[r2SCAN meta-GGA] La4Ni3Os (Pmm2): bulk modulus = 53 GPa
[r2SCAN+rVV10] K6OS2 (P-62m): bulk modulus = 27 GPa
[r2SCAN meta-GGA] Sc2MnAl3 (P63/mmc): bulk modulus = 91 GPa
[r2SCAN meta-GGA] Nb3Hg (P4/nmm): bulk modulus = 137 GPa
[r2SCAN meta-GGA] Pd5AuSn2 (Cmmm): bulk modulus = 159 GPa
[r2SCAN meta-GGA] Hf2Nb3Al2Si2 (Pnma): bulk modulus = 162 GPa
[r2SCAN meta-GGA] Gd15CuSi8O40 (P1): bulk modulus = 134 GPa
[r2SCAN meta-GGA] AcNiC2 (Pmc21): bulk modulus = 127 GPa
[r2SCAN+rVV10] Lu2O2Se (P-3m1): bulk modulus = 132 GPa
[r2SCAN meta-GGA] Ca2MgSi2 (P4/mbm): bulk modulus = 52 GPa
[r2SCAN meta-GGA] LiV3N4 (P63/mmc): bulk modulus = 224 GPa
[r2SCAN meta-GGA] Sc2HfIr2Au2 (I4/mmm): bulk modulus = 170 GPa
[r2SCAN meta-GGA] PaPd6Bi (P4/mmm): bulk modulus = 146 GPa
[r2SCAN+U] Mg2HfTiO6 (R3): bulk modulus = 180 GPa
[r2SCAN meta-GGA] Sc12Hf11WN24 (P-3m1): bulk modulus = 246 GPa
[r2SCAN meta-GGA] TiTaW6Hg (P4/nmm): bulk modulus = 208 GPa